Calculated properties

1. a-InGaO (In:Ga = 2:1), In atom (bonded to 6 O; 3.81 Å from the defect) at an O vacancy (charge +2; the missing O was bonded to 4 In; nearest metals In at 2.2 Å, In at 2.4 Å, In at 2.6 Å, In at 2.7 Å and In at 3.5 Å): DFT-r2SCAN (remark: not checked against measurements; a learned potential made the glass; without the cell's charged background, about 0.2 eV higher per unit of positive charge; with the core hole its sign may differ) initial-state In 1s core-level binding energy shift relative to the In average in the defect-free film 0.04 eV, initial-state In 1s core-level binding energy shift relative to the same atom in the defect-free structure 0.25 eV
2. a-InGaO (In:Ga = 3:1), In atom (bonded to 6 O; 3.56 Å from the defect) at interstitial H (charge -1; as H on metal; nearest metals In at 1.8 Å, In at 2.3 Å, Ga at 2.4 Å, Ga at 2.6 Å and Ga at 2.9 Å): DFT-r2SCAN (remark: not checked against measurements; a learned potential made the glass; it may ionize in a larger cell; usually not the lowest form at this charge; without the cell's charged background, about 0.2 eV higher per unit of positive charge; with the core hole its sign may differ) initial-state In 1s core-level binding energy shift relative to the In average in the defect-free film -0.37 eV, initial-state In 1s core-level binding energy shift relative to the same atom in the defect-free structure -0.09 eV
3. a-InGaO (In:Ga = 1:2), In atom (bonded to 6 O; to 5 O without the defect; 3.91 Å from the defect) at an O vacancy (charge +2; the missing O was bonded to 2 In and 1 Ga; nearest metals Ga at 2.2 Å, In at 2.5 Å, Ga at 2.5 Å, In at 2.9 Å and In at 3.5 Å): DFT-r2SCAN (remark: not checked against measurements; a learned potential made the glass; without the cell's charged background, about 0.2 eV higher per unit of positive charge; with the core hole its sign may differ) initial-state In 1s core-level binding energy shift relative to the In average in the defect-free film 0.21 eV, initial-state In 1s core-level binding energy shift relative to the same atom in the defect-free structure -0.02 eV
4. amorphous oxide with a metal composition of In:Ga:Zn = 2:1:2, In atom (bonded to 5 O; 3.42 Å from the defect) at an O vacancy holding one H (charge +1; as H on metal; the missing O was bonded to 1 Ga and 3 Zn; nearest metals Zn at 2.0 Å, Zn at 2.2 Å, Ga at 2.3 Å, Zn at 2.7 Å and Zn at 3.3 Å): DFT-r2SCAN (remark: not checked against measurements; a learned potential made the glass; without the cell's charged background, about 0.2 eV higher per unit of positive charge; with the core hole its sign may differ) initial-state In 1s core-level binding energy shift relative to the In average in the defect-free film 0.27 eV, initial-state In 1s core-level binding energy shift relative to the same atom in the defect-free structure 0.03 eV
5. amorphous oxide with a metal composition of In:Ga:Zn = 2:3:1, In atom (bonded to 6 O; 2.03 Å from the defect) at an O vacancy with one H 6.0 Å away (charge -1; as H on metal; the missing O was bonded to 1 In and 2 Ga; the metals nearest to the vacant site are In at 2.0 Å, Zn at 2.3 Å, Ga at 2.5 Å, Ga at 3.0 Å and In at 3.1 Å): DFT-r2SCAN (remark: not checked against measurements; a learned potential made the glass; it may ionize in a larger cell; metals trap two of the electrons, and in HSE06 such forms are almost never as stable as charge +1; without the cell's charged background, about 0.2 eV higher per unit of positive charge; with the core hole its sign may differ) initial-state In 1s core-level binding energy shift relative to the In average in the defect-free film 0.23 eV, initial-state In 1s core-level binding energy shift relative to the same atom in the defect-free structure 0.32 eV
6. a-InZnO (In:Zn = 5:1), In atom (bonded to 5 O; 2.32 Å from the defect) at an O vacancy holding two H (charge +2; as one H on metal and a hydroxyl; the missing O was bonded to 3 In; nearest metals In at 2.0 Å, In at 2.1 Å, In at 2.3 Å, Zn at 3.4 Å and In at 3.6 Å): DFT-r2SCAN (remark: not checked against measurements; a learned potential made the glass; without the cell's charged background, about 0.2 eV higher per unit of positive charge; with the core hole its sign may differ) initial-state In 1s core-level binding energy shift relative to the In average in the defect-free film 0.99 eV, initial-state In 1s core-level binding energy shift relative to the same atom in the defect-free structure 0.77 eV
7. amorphous oxide with a metal composition of In:Ga:Zn = 4:1:1, In atom (bonded to 5 O; to 6 O without the defect; 2.79 Å from the defect) at an O vacancy (charge 0; the missing O was bonded to 3 In; nearest metals In at 1.5 Å, In at 2.3 Å, In at 2.8 Å, In at 3.8 Å and In at 3.9 Å): DFT-r2SCAN (remark: not checked against measurements; a learned potential made the glass; includes a lasting rearrangement of the glass; with the core hole its sign may differ) initial-state In 1s core-level binding energy shift relative to the In average in the defect-free film 0.18 eV, initial-state In 1s core-level binding energy shift relative to the same atom in the defect-free structure 0.36 eV
8. amorphous In-Ga oxide (In:Ga = 1:5), In atom (bonded to 5 O and 1 H; to 6 O without the defect; 1.86 Å from the defect) at an O vacancy holding one H (charge -1; as H on metal; the missing O was bonded to 1 In and 2 Ga; nearest metals Ga at 1.3 Å, Ga at 2.0 Å, In at 2.2 Å, Ga at 3.5 Å and Ga at 3.6 Å): DFT-r2SCAN (remark: not checked against measurements; a learned potential made the glass; metals trap two of the electrons, and in HSE06 such forms are almost never as stable as charge +1; without the cell's charged background, about 0.2 eV higher per unit of positive charge; with the core hole its sign may differ) initial-state In 1s core-level binding energy shift relative to the In average in the defect-free film 0.00 eV, initial-state In 1s core-level binding energy shift relative to the same atom in the defect-free structure 0.09 eV
9. amorphous oxide with a metal composition of In:Ga:Zn = 3:1:1, In atom (bonded to 5 O; 3.93 Å from the defect) at an O vacancy (charge 0; the missing O was bonded to 1 In and 2 Ga; nearest metals In at 1.4 Å, Ga at 1.8 Å, Ga at 2.3 Å, In at 3.5 Å and In at 3.5 Å): DFT-r2SCAN (remark: not checked against measurements; a learned potential made the glass; it may ionize in a larger cell; with the core hole its sign may differ) initial-state In 1s core-level binding energy shift relative to the In average in the defect-free film -0.43 eV, initial-state In 1s core-level binding energy shift relative to the same atom in the defect-free structure -0.05 eV
10. amorphous oxide with a metal composition of In:Ga:Zn = 3:2:1, In atom (bonded to 6 O; 3.69 Å from the defect) at an O vacancy (charge 0; the missing O was bonded to 2 In, 1 Ga and 1 Zn; nearest metals In at 1.7 Å, Ga at 1.8 Å, Zn at 2.2 Å, In at 2.4 Å and In at 3.4 Å): DFT-r2SCAN (remark: not checked against measurements; a learned potential made the glass; with the core hole its sign may differ) initial-state In 1s core-level binding energy shift relative to the In average in the defect-free film -0.39 eV, initial-state In 1s core-level binding energy shift relative to the same atom in the defect-free structure -0.07 eV
11. In2O3 (amorphous), In atom (bonded to 6 O; 2.90 Å from the defect) at interstitial H (charge -1; as a hydroxyl; nearest metals In at 2.4 Å, In at 2.6 Å, In at 2.6 Å, In at 2.9 Å and In at 2.9 Å): DFT-r2SCAN (remark: not checked against measurements; a learned potential made the glass; it may ionize in a larger cell; metals trap two of the electrons, and in HSE06 such forms are almost never as stable as charge +1; includes a lasting rearrangement of the glass; without the cell's charged background, about 0.2 eV higher per unit of positive charge; with the core hole its sign may differ) initial-state In 1s core-level binding energy shift relative to the In average in the defect-free film 0.39 eV, initial-state In 1s core-level binding energy shift relative to the same atom in the defect-free structure 0.12 eV
12. amorphous oxide with a metal composition of In:Ga:Zn = 5:1:6, In atom (neighbours O at 1.99, 2.03, 2.07 and 2.16 Å; nearest metal Zn at 3.16 Å; 2.38 Å from the defect) at an O vacancy (charge +2; the missing O was bonded to 3 In and 1 Ga; nearest metals In at 2.4 Å, In at 2.5 Å, Ga at 2.6 Å, In at 2.8 Å and Zn at 3.4 Å): DFT-r2SCAN (remark: not checked against measurements; a learned potential made the glass; without the cell's charged background, about 0.2 eV higher per unit of positive charge; with the core hole its sign may differ) initial-state In 1s core-level binding energy shift relative to the In average in the defect-free film 0.09 eV, initial-state In 1s core-level binding energy shift relative to the same atom in the defect-free structure 0.60 eV
13. amorphous In-Ga-Zn oxide (In:Ga:Zn = 1:2:1), In atom (bonded to 5 O; 2.00 Å from the defect) at an O vacancy (charge +2; the missing O was bonded to 1 In and 2 Zn; nearest metals Zn at 2.0 Å, In at 2.0 Å, Zn at 2.1 Å, Ga at 3.5 Å and In at 3.7 Å): DFT-r2SCAN (remark: not checked against measurements; a learned potential made the glass; includes a lasting rearrangement of the glass; without the cell's charged background, about 0.2 eV higher per unit of positive charge; with the core hole its sign may differ) initial-state In 1s core-level binding energy shift relative to the In average in the defect-free film 0.53 eV, initial-state In 1s core-level binding energy shift relative to the same atom in the defect-free structure 0.22 eV
14. amorphous oxide with a metal composition of In:Ga:Zn = 1:4:1, In atom (bonded to 5 O; to 6 O without the defect; 3.90 Å from the defect) at an O vacancy holding one H (charge -1; as H on metal; the missing O was bonded to 1 In, 2 Ga and 1 Zn; nearest metals Ga at 1.7 Å, Zn at 2.1 Å, In at 2.3 Å, Ga at 2.6 Å and Ga at 3.4 Å): DFT-r2SCAN (remark: not checked against measurements; a learned potential made the glass; metals trap two of the electrons, and in HSE06 such forms are almost never as stable as charge +1; includes a lasting rearrangement of the glass; without the cell's charged background, about 0.2 eV higher per unit of positive charge; with the core hole its sign may differ) initial-state In 1s core-level binding energy shift relative to the In average in the defect-free film 0.15 eV, initial-state In 1s core-level binding energy shift relative to the same atom in the defect-free structure 0.08 eV
15. a-InZnO (In:Zn = 1:1), In atom (bonded to 6 O; 3.57 Å from the defect) at an O vacancy holding one H (charge -1; as H on metal; the missing O was bonded to 1 In and 2 Zn; nearest metals Zn at 1.7 Å, In at 1.9 Å, Zn at 2.0 Å, Zn at 3.1 Å and Zn at 3.4 Å): DFT-r2SCAN (remark: not checked against measurements; a learned potential made the glass; it may ionize in a larger cell; metals trap two of the electrons, and in HSE06 such forms are almost never as stable as charge +1; without the cell's charged background, about 0.2 eV higher per unit of positive charge; with the core hole its sign may differ) initial-state In 1s core-level binding energy shift relative to the In average in the defect-free film 0.07 eV, initial-state In 1s core-level binding energy shift relative to the same atom in the defect-free structure 0.00 eV
16. amorphous oxide with a metal composition of In:Ga:Zn = 10:1:1, In atom (bonded to 5 O; 2.75 Å from the defect) at an O vacancy holding one H (charge +1; as H on metal; the missing O was bonded to 3 In and 1 Ga; nearest metals Ga at 1.8 Å, In at 2.2 Å, In at 2.5 Å, In at 2.8 Å and In at 3.6 Å): DFT-r2SCAN (remark: not checked against measurements; a learned potential made the glass; the structure isn't a minimum in HSE06; without the cell's charged background, about 0.2 eV higher per unit of positive charge; with the core hole its sign may differ) initial-state In 1s core-level binding energy shift relative to the In average in the defect-free film 0.55 eV, initial-state In 1s core-level binding energy shift relative to the same atom in the defect-free structure -0.27 eV
17. amorphous InGaZnO4 generated with a cooling rate of 3 K/ps, In atom (bonded to 5 O; 3.29 Å from the defect) at an O vacancy (charge +2; the missing O was bonded to 1 In and 1 Ga; nearest metals In at 2.3 Å, Zn at 2.9 Å, Ga at 3.1 Å, In at 3.2 Å and In at 3.3 Å): DFT-r2SCAN (remark: not checked against measurements; a learned potential made the glass; includes a lasting rearrangement of the glass; without the cell's charged background, about 0.2 eV higher per unit of positive charge; with the core hole its sign may differ) initial-state In 1s core-level binding energy shift relative to the In average in the defect-free film 0.34 eV, initial-state In 1s core-level binding energy shift relative to the same atom in the defect-free structure 0.30 eV
18. a-InZnO (In:Zn = 2:1), In atom (bonded to 5 O; to 6 O without the defect; 2.49 Å from the defect) at an O vacancy (charge 0; the missing O was bonded to 4 In; nearest metals In at 2.0 Å, In at 2.0 Å, In at 2.5 Å, In at 2.6 Å and In at 3.3 Å): DFT-r2SCAN (remark: not checked against measurements; a learned potential made the glass; it may ionize in a larger cell; includes a lasting rearrangement of the glass; with the core hole its sign may differ) initial-state In 1s core-level binding energy shift relative to the In average in the defect-free film 0.24 eV, initial-state In 1s core-level binding energy shift relative to the same atom in the defect-free structure 0.28 eV
19. amorphous oxide with a metal composition of In:Ga:Zn = 2:1:3, In atom (with a share of the trapped electrons; neighbours O at 2.20, 2.28 and 2.45 Å; H at 2.43 Å; nearest metal Zn at 3.08 Å; 1.79 Å from the defect) at an O vacancy holding one H (charge -1; as H on metal; the missing O was bonded to 2 In, 1 Ga and 1 Zn; nearest metals In at 1.8 Å, In at 2.2 Å, Ga at 2.4 Å, Zn at 2.8 Å and Zn at 3.4 Å): DFT-r2SCAN (remark: not checked against measurements; a learned potential made the glass; it may ionize in a larger cell; metals trap two of the electrons, and in HSE06 such forms are almost never as stable as charge +1; includes a lasting rearrangement of the glass; without the cell's charged background, about 0.2 eV higher per unit of positive charge; with the core hole its sign may differ) initial-state In 1s core-level binding energy shift relative to the In average in the defect-free film 0.32 eV, initial-state In 1s core-level binding energy shift relative to the same atom in the defect-free structure 0.01 eV
20. amorphous oxide with a metal composition of In:Ga:Zn = 2:1:1, In atom (bonded to 5 O; to 6 O without the defect; 2.57 Å from the defect) at an O vacancy (charge 0; the missing O was bonded to 3 In and 1 Zn; nearest metals Zn at 1.5 Å, In at 2.1 Å, In at 2.1 Å, In at 2.6 Å and In at 3.5 Å): DFT-r2SCAN (remark: not checked against measurements; a learned potential made the glass; it may ionize in a larger cell; with the core hole its sign may differ) initial-state In 1s core-level binding energy shift relative to the In average in the defect-free film 0.68 eV, initial-state In 1s core-level binding energy shift relative to the same atom in the defect-free structure 0.18 eV
21. amorphous oxide with a metal composition of In:Ga:Zn = 1:3:2, In atom (bonded to 5 O; 2.54 Å from the defect) at interstitial H (charge +1; as a hydroxyl; nearest metals Ga at 2.4 Å, In at 2.5 Å, In at 2.5 Å, Zn at 2.7 Å and Ga at 2.9 Å): DFT-r2SCAN (remark: not checked against measurements; a learned potential made the glass; without the cell's charged background, about 0.2 eV higher per unit of positive charge; with the core hole its sign may differ) initial-state In 1s core-level binding energy shift relative to the In average in the defect-free film 0.58 eV, initial-state In 1s core-level binding energy shift relative to the same atom in the defect-free structure 0.36 eV
22. amorphous oxide with a metal composition of In:Ga:Zn = 1:1:2, In atom (bonded to 6 O; 3.62 Å from the defect) at interstitial H (charge -1; as a hydroxyl; nearest metals Zn at 2.5 Å, Zn at 2.6 Å, Zn at 2.6 Å, Zn at 2.6 Å and In at 2.7 Å): DFT-r2SCAN (remark: not checked against measurements; a learned potential made the glass; it may ionize in a larger cell; metals trap two of the electrons, and in HSE06 such forms are almost never as stable as charge +1; includes a lasting rearrangement of the glass; without the cell's charged background, about 0.2 eV higher per unit of positive charge; with the core hole its sign may differ) initial-state In 1s core-level binding energy shift relative to the In average in the defect-free film -0.14 eV, initial-state In 1s core-level binding energy shift relative to the same atom in the defect-free structure -0.01 eV
23. amorphous oxide with a metal composition of In:Ga:Zn = 5:1:3, In atom (bonded to 5 O and 1 H; to 6 O without the defect; 2.08 Å from the defect) at an O vacancy holding two H (charge +2; as one H on metal and a hydroxyl; the missing O was bonded to 2 In, 1 Ga and 1 Zn; nearest metals In at 2.2 Å, Zn at 2.2 Å, In at 2.3 Å, Ga at 2.3 Å and In at 3.4 Å): DFT-r2SCAN (remark: not checked against measurements; a learned potential made the glass; without the cell's charged background, about 0.2 eV higher per unit of positive charge; with the core hole its sign may differ) initial-state In 1s core-level binding energy shift relative to the In average in the defect-free film 0.03 eV, initial-state In 1s core-level binding energy shift relative to the same atom in the defect-free structure 0.36 eV
24. amorphous In-Ga oxide (In:Ga = 1:1), In atom (bonded to 6 O; 3.97 Å from the defect) at an O vacancy with one H 3.7 Å away (charge -1; as H on metal; the missing O was bonded to 1 In and 2 Ga; the metals nearest to the vacant site are In at 1.5 Å, In at 2.0 Å, In at 2.4 Å, In at 3.3 Å and Ga at 3.3 Å): DFT-r2SCAN (remark: not checked against measurements; a learned potential made the glass; it may ionize in a larger cell; metals trap two of the electrons, and in HSE06 such forms are almost never as stable as charge +1; without the cell's charged background, about 0.2 eV higher per unit of positive charge; with the core hole its sign may differ) initial-state In 1s core-level binding energy shift relative to the In average in the defect-free film -0.01 eV, initial-state In 1s core-level binding energy shift relative to the same atom in the defect-free structure -0.03 eV